First-principles data

O-site N dopant in a-InGaZnO4 (3 K/ps quench), charge 0, with N bonded to Zn at 1.94 Å, Ga at 2.02 Å, In at 2.16 Å, In at 2.48 Å by r2SCAN meta-GGA (remark: a learned potential made the glass) → net charge on that N (Bader partitioning) -1.20 e